Task: estimate the DFT-r2SCAN result for Al<sub>2</sub>CaGa<sub>2</sub> (P4/nmm).
Answer: imaginary part of the dielectric constant due to interband transitions at 3 eV 27 and imaginary part of the dielectric constant due to interband transitions at 5 eV 5.1